Computed values

## trigonal Ta3Nb2VC6 (space group P3m1)
DFT-PBEsol results
DOS near EF (about ±0.4 eV): 0.365 states/eV per atom

## (010)-oriented monoclinic ordered LiBr0.5I0.5 surface (space group Cm), 10.8 Å film
WC results
E_vac − E_CBM: 2.14 eV

## (010)-oriented monoclinic Cs2PbSn2Te4 surface (space group C2/m), 8.8 Å film
DFT-r2SCAN results
E_vac − E_CBM: 3.46 eV

## orthorhombic GaB2N3 (space group Amm2)
mTASK results
CBM effective mass: 0.57 mₑ

## (110)-oriented tetragonal MgPtIn surface (space group I4mm), 14.7 Å film
DFT-r2SCAN results
E_vac − EF: 4.23 eV

## orthorhombic Ca2SnO4 (space group Pbam), calcium-site rhodium (Rh_Ca), 1 in 8
DFT-r2SCAN results
remark: doubtful
computed largest energy gap near the Fermi level: 1.337 eV
experimental value: undoped Ca2SnO4 (Pbam): band gap = 5.05 eV

## (010)-oriented orthorhombic ZrPt4Pd surface (space group Cmcm), 17.8 Å film
DFT-PBEsol results
surface energy: 2.48 J m⁻²

## (11-20)-oriented rhombohedral CaPdZnGa surface (space group R3m), 6.5 Å film
DFT-HSE06 results
computed energy gap: 0.00 eV

## (11-20)-oriented hexagonal Mg2RuSn surface (space group P6_3/mmc), 9.1 Å film
DFT-PBEsol results
E_vac − EF: 4.16 eV

## tetragonal Ag2CuInS4 (space group I-4)
HSEsol results
computed energy gap: 0.00 eV

## monoclinic Ca2Y4HfTiP8 (space group C2/m)
LAK results
remark: doubtful: it includes the strain energy of another functional's geometry
formation energy from the elements: -1.45 eV atom⁻¹

## monoclinic ordered Sn0.5Si2.5N4 (space group Pm), neutral nitrogen vacancy (V_N) (site 4 of 8), 28-atom cell
DFT-PBEsol results
remark: doubtful: the moment doesn't fit the electron count, so bands are partly filled on this k-mesh
total magnetization of the cell: 0.501 μB
largest local spin magnetic moment μ_spin: 0.107 μB

## orthorhombic La2Cu8AlIn (space group Immm)
BEEF-vdW results
DOS near EF (about ±0.4 eV): 0.531 states/eV per atom

## (001)-oriented monoclinic YBiO4 surface (space group P2/c), 5.4 Å film
HISS results
computed energy gap: 3.81 eV

## monoclinic Pt3TeS2Se3 (space group Cm), 2D sheet, 1 layer
HSE12 results
computed direct band gap: 2.150 eV

## Fe3CoRh4As8 (space group Cm)
optPBE-vdW results
remark: doubtful: it includes the strain energy of another functional's geometry
formation energy from the elements: -0.27 eV atom⁻¹

## Ir3InAl2 (space group P4/mmm), (110) surface, 10.5 Å film
r2SCAN+rVV10 results
E_vac − EF: 5.02 eV

## Ti2TaBi, film with its surfaces parallel to the (110) planes, about 12 Å thick, with As for the outermost Bi
HSE12s results
E_vac − EF: 4.13 eV

## Ag4HgGe2S7 (space group Cc), Au substituting for Ag (site 2 of 4), 1 in 8
AM05 results
computed largest energy gap near the Fermi level: 0.815 eV
computed electronic gap between occupied and empty levels: 0.815 eV

## Ti3MoCo2 (space group P4/mmm)
WC results
DOS near EF (about ±0.4 eV): 0.946 states/eV per atom

## trigonal GaAl3As2Sb2 (space group P3m1)
PET-OMAD-S (machine-learned potential) results
bulk elastic modulus: 56 GPa

## (0001)-oriented rhombohedral TiPt2Al4 surface (space group R-3m), 13.8 Å film
PBEsol+DMFT results
highest long-lived on-site d-electron moment in the paramagnetic (PM) phase: 0.541 μB
largest instantaneous d-shell magnetic moment: 1.721 μB
quasiparticle mass renormalisation: 1.395

## orthorhombic SrPtCuGa2 (space group Cmme), gallium-site tin (Sn_Ga) (5-fold site), 1 in 12
DFT-PBEsol results
substitution energy E_sub: -0.15 eV

## Rb2HgGeSe4 (space group I-4), (100) surface, 3.9 Å film
DFT (LDA) results
ionization potential: 5.37 eV